Simulation summary

RPBE//rev-vdW-DF2 predicts that CH$_{3}$CH(CH$_{3}$)OH* decomposition to CH$_{3}$CH(CH$_{2}$)OH* + H* over Ru(0001) in the presence of coadsorbed ethylcyclopentadienyl (EtCp) at 1.9 nm⁻² (surface cell area 1.59 nm²) (remark: any barrier to entering the layer is left out) has an E$_{TS}$ relative to the gas-phase reactant of 1.94 eV.

RPBE//rev-vdW-DF2 gives the reaction Al(C2H5)2(acac)* → Al(C2H5)(acac)* + C2H5* on Al/Ir-terminated IrAl(110) (acac: acetylacetonate) an E$_{TS}$ relative to the gas-phase reactant of 1.00 eV.